DFT-PBE run on O5Ta2(010) slab (space group Pmmn), 19.7 Å slab finished: electron affinity = 4.53 eV [measured: O5Ta2 (phase not stated): electron affinity 3.3 eV]
DFT-PBEsol run on TaV4, thin film exposing the (110) face, film thickness ~8 Å, {321}-oriented with respect to the parent cubic axes, Ti in place of the outermost V finished: density of states within about 0.2 eV of the Fermi level = 1.472 states/eV per atom
PET-OMat-S (machine-learned potential) run on F6InSc (space group R-3) finished: energy of mixing from InF3 and ScF3 in the R-3c structure = 1.948 meV/atom
HSEsol run on AsGa2In2P3 (space group Amm2) finished: calculated band gap = 1.35 eV
SevenNet-l3i5+D3(BJ) (machine-learned potential) run on CaF6Rb2Zn (space group P4/mmm), neutral missing F atom (next to 1 Zn), 30-atom cell, chemical potentials of the pure elements finished: formation energy = 4.92 eV
PBEsol+D3(BJ) run on portlandite CaH2O2, 2D sheet, 2 ML finished: cleavage energy = 0.70 J/m2
DFT-PBEsol run on Y2CSe (space group R-3m) finished: formation energy = -1.24 eV/atom
PET-OMat-S (machine-learned potential) run on Al2InN4Sc (space group I-4), neutral Sc antisite on the In site, 32-atom cell, chemical potentials of the pure elements finished: formation energy = -3.18 eV
DFT-PBEsol run on TlAlPAs (space group P3m1), (11-20) surface, 6.2 Å film finished: mean distance to the nearest neighbour = 2.445 Å, distance between the film's outermost nuclei = 4.878 Å, shortest distance between two atoms = 2.337 Å
DFT-PBEsol run on Si2GeC (space group P-4m2) finished: density of states within about 0.4 eV of the Fermi level = 0.203 states/eV per atom
DFT-PBE run on CuO4Sr2(001) slab (space group I4/mmm), 6.2 Å slab finished: surface energy = 0.51 J/m2
PET-OMat-S (machine-learned potential) run on CoHfNiSi2 (space group I-4m2), Ga on the Si site, 1 of 10 replaced finished: substitution energy = 1.06 eV